crystal, symmetry, system, functional, remark, result
amorphous HfO2 on amorphous In2O3, -, "Al on In's site with added H (charge +1; 3.5 Å into the amorphous In2O3 from the interface; nearest its centre are O at 1.5 Å, Al at 1.6 Å and H at 1.6 Å) in a stack", PBEsol on HSE06 geometries, atoms' shifts narrowly missed their lab check; one small model of the interface; includes a wider rearrangement of the stack, "initial-state In 3d BE shift due to the defect for the atom with the higher of 2 distinct values 4.1 Å from its center 0.33 eV; defect-induced In 3d BE shift in the initial-state approximation (one atom, 4.3 Å from the defect center) 0.13 eV; defect-induced O 1s BE shift in the initial-state approximation (one atom, 4.3 Å from the defect center) 0.09 eV; defect-induced In 3d BE shift in the initial-state approximation (one atom, 4.4 Å from the defect center) 0.08 eV; defect-induced O 1s BE shift in the initial-state approximation (one atom, 4.4 Å from the defect center) 0.05 eV"
a-Si₂N₂O, -, "one N2 molecule, at one cell's bottleneck, in a ring of 7 Si, 5 N and 2 O atoms, centred 1.54 Å from the nearest atom of the undisturbed glass, closest contact N to O 2.27 Å", r²SCAN on r²SCAN+rVV10 geometries, "not checked against measurements; a learned potential made the glass; for the intact gas, which may also react with the glass", E_a for permeation (highest transition state on the easiest route through the glass vs. the free gas) 4.74 eV; migration barrier from the lowest-energy site to the highest saddle point on the most favorable path through the glass 3.82 eV
decomposition of adsorbed SiIN(CH₃)₂ to adsorbed N(CH₃)₂ and adsorbed SiI on Si/Ti-terminated Ti₅Si₃(0001), -, -, harmonic transition-state theory on optB88-vdW//rev-vdW-DF2, the same calculation in rev-vdW-DF2 missed its lab check on barriers; the program warned about an electronic state, "log10(k_1/s⁻¹), forward step, T = 200 °C 2.2; log10(k_1/s⁻¹), forward step, T = 300 °C 4.3; log10(k_1/s⁻¹), forward step, T = 400 °C 5.7; log10(k_rev/s⁻¹) at 300 °C, per site at unit coverages 5.5"
2×2 adatom structure of clean Ge(111), -, "reaction Ga(CH3)3(g) → Ga(CH3)2* + CH3* (dissociative adsorption; Ga(CH3)2 goes to the Ge rest atom and CH3 to the Ge adatom) at an adatom and the nearest rest atom (bare Ge and bare Ge), A = 1.66 nm² per surface cell", HSE06-D3(BJ)//r²SCAN+rVV10, r2SCAN+rVV10 missed its lab check on barriers, "activation barrier relative to the adsorbed state 0.32 eV; ΔE‡ measured from the infinitely separated reactants -0.63 eV; E_a,rev 1.04 eV; energetic span of the reaction path (largest rise from any state to a later one) 0.32 eV"
2H-tungsten diselenide, -, "interstitial H adjacent to a Nb atom occupying a W lattice site (Hᵢ–Nb(W)), 2H polytype, at the measured lattice, charge 0, C2v symmetry, local vibrational mode: the 2nd highest of 4", DFT-PBEsol, -, harmonic wavenumber ν̃ 1359 cm⁻¹
SnF₄ (001) surface, -, "reaction Sn(CH3COO)* + 3 F* → Sn vacancy + SnF3(CH3COO)(g) at a top Sn atom (originally bonded to 6 F), surface area of 1.65 nm² per cell", RPBE//r²SCAN+rVV10, not checked against measurements, desorption energy of the volatile etch product 1.25 eV
2H-molybdenum disulfide, -, "N atom occupying a S lattice site (N(S)), μ_tot(q = 0) = 1 μB, μ_tot(q = -1) = 0 μB", DFT-r2SCAN, depends on the cell's size; such energies were too low in their lab check, "vertical photoluminescence energy for electron capture at charge 0 0.85 eV; E_opt (vertical), electron photoionization to the conduction band from charge -1 0.88 eV; vertical emission energy for radiative capture of a hole by the defect in charge state -1 0.11 eV; vertical optical transition energy for hole ionization at q = 0 0.14 eV"
orthorhombic strontium bismuth tantalate, Cmc2₁, Ca atom occupying a Bi lattice site (Ca(Bi)), DFT-HSE06, "the host's gap is unsure; set by a bond between the host's own atoms, which hardly bind the guest; not checked against measurements", (+1/-1) charge transition level above the VBM 0.96 eV; (+1/-1) charge transition level below the CBM 2.80 eV
amorphous InGaZnO₄ with a surface OH density of 6.9 nm⁻², -, "band of the Ga-O stretch of OH bonded to Ga and In (one mode per cell) at the reacting site after the step O-SiH2(NHtBu)* + H2O → O-SiH2(OH)* + tBuNH2 (earlier: SiH2(NHtBu)2 binds at O-H and loses NHtBu as tBuNH2), in-plane cell area of 1.2 nm²", rev-vdW-DF2, "such values missed their lab check in r2SCAN+rVV10; one small patch, and a learned potential made the glass; the product may have lower forms", band position (harmonic approximation) 527 cm⁻¹
NH₂O⁻-induced splitting of Ge(OH)₃-SiH₃ (SiGe model cluster) at its Ge–Si bond under aqueous conditions, -, "associative attack at 1 molar etchant, with 3 more water molecules included explicitly", B3LYP-D4/C-PCM, "this method missed its lab check; B3LYP-D4 and ωB97M-V disagree, so the saddle may be misplaced; ωB97M-V's barriers for Ge and SiGe are far above those from measured etch rates", ΔG at 25 °C from the lower to the upper of the two points defining the ωB97M-V barrier 133.9 kJ mol⁻¹
subsurface F_i beneath Ni/Si-terminated NiSi(010), -, "axes b < a < c, weakest-bound atom of a 10.4 F atoms/nm² adlayer (6 per cell), rest left on the surface, most stable site 2.15–4.3 Å below the surface", BEEF-vdW on rescaled rev-vdW-DF2 geometries, "the same calculation in rev-vdW-DF2 missed its lab check on pure metals; a whole plane shifted sideways, so it may depend on the slab's size; metastable, as a structure with a displaced host atom lies lower; reference state: metastable, as a structure with a displaced host atom lies lower", relative energy vs. surface F 3.69 eV
a-GaZnO (Ga:Zn = 2:1), -, "O atom (bonded to 2 Ga and 1 Zn; 2.82 Å from the defect) at an O vacancy (charge 0; the missing O was bonded to 2 Ga and 1 Zn; nearest metals Ga at 1.4 Å, Ga at 1.5 Å, Zn at 2.1 Å, Zn at 3.1 Å and Ga at 3.1 Å)", HSE06 on r²SCAN geometries, such values missed their lab check; a learned potential made the glass, ¹⁷O QCC (C_Q) 6.30 MHz